Compound, Symmetry, System, Method, Remark, Result
rhombohedral V4CaO8, "R-3m, #166", -, GGA-PBE, -, net magnetic moment 0.37 μB/atom
VMn2Tl, Fm-3m, -, MACE-MPA-0 (machine-learned potential), -, volume 15.3 Å³/atom
MnMoN2, P-6m2, "+2% biaxial strain in the (11-20) plane, other dimensions held", HSEsol, -, net magnetic moment 0.00 μB/atom
wurtzite ZnO, P63mc, -1% uniaxial strain along [11-20], GGA-PBE, -, lowest optical phonon at the zone centre (negative if imaginary) 92.23 cm⁻¹
monoclinic ZrHf3C2N2, "C2/m, #12", -1.2% biaxial strain in the (001) plane, GGA-PBE, -, "density of states within about 0.2 eV of the Fermi level 0.240 states/eV per atom; energy relative to the unstrained cell 6.383 meV/atom; mean in-plane stress, positive in tension -6.984 GPa"
Ta2NbWC4, P-6m2, -1% biaxial strain in the (0001) plane, GGA-PBEsol, -, theoretical band gap 0.00 eV
rhombohedral Al3GaS6, "R3, #146", +0.8% biaxial strain in the (0001) plane, HSE06+D3(BJ), -, theoretical smallest direct gap 3.063 eV
tetragonal NbTaSrLi2O7, "P4/nmm, #129", -, GGA-PBE, doubtful: it includes the strain energy of another functional's geometry, formation energy -2.77 eV/atom
tetragonal CoScO3, "P4mm, #99", at 3 GPa, GGA-PBEsol, doubtful, spin polarisation near the Fermi level -29.54 %
open-framework Si (Si24), -, at 4 GPa, GGA-PBE, -, longest distance from Si to its first shell of neighbours 2.366 Å; change in volume -4.608 %
Au, Fm-3m, -, r²SCAN, -, density of states within about 0.2 eV of the Fermi level 0.269 states/eV per atom; mean Fermi velocity 14.13 10⁵ m/s
rhombohedral LaAs2FeO6, "R3m, #160", -, GGA-PBEsol, -, net magnetic moment 0.50 μB/atom
tetragonal NiMn2Fe, "P4/mmm, #123", -, MACE-MPA-0 (machine-learned potential), -, shear modulus (Hill average) 96.04 GPa; Young's modulus (Hill average) 223.9 GPa; elastic constant C11 177.2 GPa; elastic constant C12 43.79 GPa; elastic constant C13 91.70 GPa; elastic constant C33 227.6 GPa
orthorhombic PbSi3C2Ge2, "Cmm2, #35", at 5 GPa, GGA-PBE, -, theoretical band gap 0.00 eV
Hf3S4Se2, -, "2D form, -0.75% biaxial strain in its plane", GGA-PBEsol, -, ionization energy 5.90 eV
rhombohedral SnZn2GeO6, "R3, #146", +1.5% biaxial strain in the (0001) plane, SevenNet-l3i5 (machine-learned potential), -, volume 11.0 Å³/atom